| Compound | Space group | Method | Volume by a learned potential, on a structure that it relaxed and DFT didn't [Å³ per atom] | Formation energy by a learned potential, on a structure that it relaxed and DFT didn't [eV per atom] | Energy above rivals by a learned potential, on a structure that it relaxed and DFT didn't [meV per atom] |
|---|---|---|---|---|---|
| Ge2Nb9S6 | P-62m | a learned potential, on a structure that the potential relaxed and DFT didn't | 18.17 | -0.913 | 68 |
| GaBeSiBN4 | Pc | a learned potential, on a structure that the potential relaxed and DFT didn't | 8.26 | -1.103 | 99 |
| Zr3C | I4/mmm | a learned potential, on a structure that the potential relaxed and DFT didn't | 18.28 | -0.435 | 131 |
| BiRu3Zr4Y | P4/nmm | a learned potential, on a structure that the potential relaxed and DFT didn't | 20.45 | -0.657 | 53 |
| Zr2VMnGe2 | P-4m2 | a learned potential, on a structure that the potential relaxed and DFT didn't | 16.64 | -0.666 | 26 |
| IrFeSc4CsTe2 | P4/mmm | a learned potential, on a structure that the potential relaxed and DFT didn't | 25.66 | -0.925 | 41 |
| Cu4Te5Br | Pmmn | a learned potential, on a structure that the potential relaxed and DFT didn't | 24.61 | -0.061 | 110 |
| HgCu24BiAs7S31 | Cm | a learned potential, on a structure that the potential relaxed and DFT didn't | 18.41 | -0.268 | 25 |
| BiLaSb2 | P4mm | a learned potential, on a structure that the potential relaxed and DFT didn't | 30.85 | -0.629 | 133 |
| In4Ba6P7I | P1 | a learned potential, on a structure that the potential relaxed and DFT didn't | 30.52 | -0.969 | 95 |
| Zr3Si2Se3 | I4/mmm | a learned potential, on a structure that the potential relaxed and DFT didn't | 19.82 | -1.191 | 121 |
| ordered Ta0.5Nb0.5C | P-6m2 | a learned potential, on a structure that the potential relaxed and DFT didn't | 11.01 | -0.596 | 137 |
| SnMg7YCa | P4/mmm | a learned potential, on a structure that the potential relaxed and DFT didn't | 24.99 | -0.121 | 119 |
| MoZrGe | P4/nmm | a learned potential, on a structure that the potential relaxed and DFT didn't | 17.42 | -0.574 | 71 |
| Ru3Ta2La | P4/mmm | a learned potential, on a structure that the potential relaxed and DFT didn't | 17.75 | -0.325 | 11 |
| WMg2N3 | C2/m | a learned potential, on a structure that the potential relaxed and DFT didn't | 10.00 | -0.811 | 135 |